the second transition structure for HO2⁻ oxidation of the Si-Si bond in water, SiF3-SiH(SiH3)2 cluster model of silicon (3 further explicit waters, etchant at 1 mol/L, multistep oxidation; at this point: Si-O forms, Si-Si breaks, O-O breaks and H transfer) was studied in ωB97M-V/SMD//B3LYP-D4, where its Si(central)–Si(leaving) Wiberg index equals 0.56, its q_IAO(central Si) equals 1.82 e and its IAO charge on the leaving Si equals -0.04 e.
Within ωB97M-V/SMD//B3LYP-D4, the intermediate in the aqueous cleavage of the Si-Si bond of Si(SiH3)(OH)2-SiH3 (a cluster model of silicon) by HF2⁻ (no further explicit waters, etchant at 1 mol/L, associative path; at this point: adduct) is found to have a Si(central)–Si(leaving) Wiberg index of 0.90, a q_IAO(central Si) of 1.16 e, an IAO charge on the leaving Si of 0.29 e and a Wiberg bond index (WBI) for the new Si-F bond of 0.41.
Within ωB97M-V/SMD//B3LYP-D4, the second transition state of OH⁻-induced Si-Si bond cleavage in the Si cluster model SiH(SiH3)2-SiH3 in aqueous solution (4 further explicit waters, etchant at 1 mol/L, associative path; at this point: Si-Si breaks) is found to have a Si(central)–Si(leaving) Wiberg index of 0.32, a q_IAO(central Si) of 0.55 e and an IAO charge on the leaving Si of -0.14 e.
Within ωB97M-V/SMD//B3LYP-D4, the second intermediate in the aqueous oxidation of the Si-Si bond of SiHF2-SiH3 (a cluster model of silicon) by H2O2 with F⁻ (3 further explicit waters, etchant at 1 mol/L, its parts already together, multistep oxidation; at this point: adduct) is found to have a Si(central)–Si(leaving) Wiberg index of 0.88, a q_IAO(central Si) of 1.32 e, an IAO charge on the leaving Si of 0.28 e and a Wiberg bond index (WBI) for the new Si-O bond of 0.52.
the first intermediate (INT1) of the NH2O⁻-induced Si-Si bond cleavage in SiHF2-SiH3 (silicon cluster model) in water (3 further explicit waters, etchant at 1 mol/L, associative path; at this point: adduct) was studied in ωB97M-V/SMD//B3LYP-D4, where its Si(central)–Si(leaving) Wiberg index equals 0.90, its q_IAO(central Si) equals 1.31 e, its IAO charge on the leaving Si equals 0.28 e and its Wiberg bond index (WBI) for the new Si-O bond equals 0.51.
the first intermediate in the aqueous cleavage of the Si-Si bond of SiF2-Si on an edge of a ten-atom cage cut from silicon and capped with H, as on a (100) face (a cluster model of silicon) by HF with H3O⁺ (3 further explicit waters, etchant at 1 mol/L, its parts already together, associative path; at this point: adduct) was studied in ωB97M-V/SMD//B3LYP-D4, where its Si(central)–Si(leaving) Wiberg index equals 0.91, its q_IAO(central Si) equals 1.20 e and its IAO charge on the leaving Si equals -0.04 e.
Within ωB97M-V/SMD//B3LYP-D4, the first intermediate in the aqueous cleavage of the Si-Si bond of SiH(OH)2-SiH3 (a cluster model of silicon) by F⁻ with NH4⁺ (3 further explicit waters, etchant at 1 mol/L, its parts already together, associative path; at this point: adduct) is found to have a Si(central)–Si(leaving) Wiberg index of 0.90, a q_IAO(central Si) of 1.26 e, an IAO charge on the leaving Si of 0.28 e and a Wiberg bond index (WBI) for the new Si-F bond of 0.37.